Simulation summary

Compound  Space group  System  Method  Remark  Result
InHBrI  R3m  on the lattice of YHBrI  HSE06+D3(BJ)  -  lowest optical phonon frequency at Γ (imaginary shown as negative) -86.01 cm⁻¹
orthorhombic Mg₂SO  Cmmm  +1.8% shear strain between [010] and [100]  r2SCAN  -  lowest optical phonon frequency at Γ (imaginary shown as negative) 62.78 cm⁻¹; average high-frequency dielectric constant 3.421; mean long-wavelength refractive index 1.850
NaHf2N3  P-3m1  +1% biaxial strain in the (0001) plane  vdW-DF3-opt2  -  lowest optical phonon frequency at Γ (imaginary shown as negative) 66.97 cm⁻¹
antiperovskite Mg₃NSb  -  at 10 GPa  PBEsol  -  lowest optical phonon frequency at Γ (imaginary shown as negative) 181.9 cm⁻¹; birefringence Δn (ne − no) 0.000
tetragonal Co₄GeSi  P4/mmm  -  HSE06  doubtful  lowest optical phonon frequency at Γ (imaginary shown as negative) -843.8 cm⁻¹
BeAl2Te4  I-4  -  PBEsol  -  lowest optical phonon frequency at Γ (imaginary shown as negative) 69.01 cm⁻¹; average high-frequency dielectric constant 8.427; isotropic average of the lattice thermal conductivity tensor at 300 K 6.867 W/mK; basal-plane (⊥ c) lattice thermal conductivity at T = 300 K 6.977 W/mK; c-axis κ_lat at 300 K 6.646 W/mK; Tr(κL)/3 at 300 K with zero isotopic mass variance 7.316 W/mK
tetragonal Zr-Ta-W compound ZrTa₂W  P4/mmm  -  EAM (force field)  -  lowest optical phonon frequency at Γ (imaginary shown as negative) 107.3 cm⁻¹
monoclinic titanium indium nitride (TiIn₃N₄)  Pm  -  PBEsol  -  lowest optical phonon frequency at Γ (imaginary shown as negative) 77.77 cm⁻¹
antifluorite magnesium silicide  -  at 6 GPa  LDA  -  lowest optical phonon frequency at Γ (imaginary shown as negative) 292.8 cm⁻¹
tetragonal Sc-Hf-Ti-In compound Sc₄HfTiIn₆  I4/mmm  -  r2SCAN  -  lowest optical phonon frequency at Γ (imaginary shown as negative) 67.24 cm⁻¹
ZrGe2O6  P-31m  +4.5% shear strain between [11-20] and [0001]  r2SCAN  -  lowest optical phonon frequency at Γ (imaginary shown as negative) 174.1 cm⁻¹; average high-frequency dielectric constant 4.279; mean long-wavelength refractive index 2.068
cubic Zr-Mo-Au compound Zr₂MoAu  Fm3̄m  on the lattice of Ti2MoAu  MACE-MPA-0 (machine-learned potential)  -  lowest optical phonon frequency at Γ (imaginary shown as negative) 190.3 cm⁻¹
trigonal hafnium zirconium titanium sulfide (HfZrTi₂S₈)  P3m1  -3% uniaxial strain along [11-20]  MACE-MPA-0+D3(BJ) (machine-learned potential)  -  lowest optical phonon frequency at Γ (imaginary shown as negative) 16.32 cm⁻¹
monoclinic rubidium potassium sulfide (Rb₅K₃S₄)  Pm  -  r2SCAN  -  lowest optical phonon frequency at Γ (imaginary shown as negative) 39.91 cm⁻¹; average high-frequency dielectric constant 3.247; mean long-wavelength refractive index 1.802
Mg3Sb2  P-3m1  -  PBEsol  -  lowest optical phonon frequency at Γ (imaginary shown as negative) 75.15 cm⁻¹
rhombohedral GaIn₆N₂As₅  R3m  -  PET-OMat-S (machine-learned potential)  -  lowest optical phonon frequency at Γ (imaginary shown as negative) 25.03 cm⁻¹
EuAg2Si2  I4/mmm  -  r2SCAN  -  lowest optical phonon frequency at Γ (imaginary shown as negative) 94.62 cm⁻¹
orthorhombic Ir-Pt-Ag compound IrPt₂Ag  Pmmm  -  HSE06  -  lowest optical phonon frequency at Γ (imaginary shown as negative) 93.40 cm⁻¹
CuHg2GaTe3S  Cm  +3.6% biaxial strain in the (001) plane  N12  -  lowest optical phonon frequency at Γ (imaginary shown as negative) 30.05 cm⁻¹
monoclinic PbSiC  Cm  -  r2SCAN  -  lowest optical phonon frequency at Γ (imaginary shown as negative) -50.18 cm⁻¹
rhombohedral Li₃TaSSe₃  R3m  -  PET-MAD-S 1.6+D3(BJ) (machine-learned potential)  -  lowest optical phonon frequency at Γ (imaginary shown as negative) 46.66 cm⁻¹
orthorhombic tungsten titanium molybdenum selenide (W₂TiMoSe₈)  Pmm2  +2.25% shear strain between [010] and [100]  r2SCAN+rVV10  -  lowest optical phonon frequency at Γ (imaginary shown as negative) 20.94 cm⁻¹
hexagonal Hf-In-Al compound Hf₄InAl  P6̄m2  -  HSE12  -  lowest optical phonon frequency at Γ (imaginary shown as negative) 66.12 cm⁻¹
orthorhombic MoPAs  Cmc2₁  -2.25% biaxial strain in the (001) plane, other dimensions held  PBEsol  -  lowest optical phonon frequency at Γ (imaginary shown as negative) 152.0 cm⁻¹